First-principles data

cubic Y2O3 in Ia-3, Si on Y's site next to Zr on Y's site, charge 0, C1 symmetry by HSE06 at r2SCAN's lattice -> mean Si–O distance (defect Si to 3 O neighbours) 1.700 Å
sapphire (aluminum oxide), complex formed by substitutional chlorine on the oxygen site and substitutional silicon on the aluminum site, q = 0, point group C1 by RPBE at r2SCAN's lattice -> mean Si–O distance (defect Si to 3 O neighbours) 1.741 Å
monoclinic hafnia, complex formed by substitutional niobium on the hafnium site and substitutional silicon on the hafnium site, q = 0, point group C1 by RPBE at r2SCAN's lattice -> mean Si–O distance (defect Si to 3 O neighbours) 1.680 Å
β-gallium(III) oxide, complex formed by substitutional carbon on the oxygen site and substitutional silicon on the gallium site, q = -1, O (4-fold) and Ga (4-fold) sites, Cs symmetry by RPBE at r2SCAN's lattice -> mean Si–O distance (defect Si to 3 O neighbours) 1.694 Å, C–Si bond length at the defect 1.760 Å